Computed values

| Formula | Space group | Functional | Calculated band-gap energy [eV] |
|---|---|---|---|
| YSeCl | Pmmn | HSE06+D3 | 3.27 |